First-principles data

DFT (r2SCAN) gives LuScO3 (R3m, no. 160) (fixed GaScO3 cell) a calculated direct gap Eg,dir of 3.789 eV.
PET-OMat-S+D3(BJ) (machine-learned potential) gives GeSe2 (Fdd2, no. 43) (+1.2% isotropic strain within the (100) plane) a volume per atom of 29.4 Å3/atom.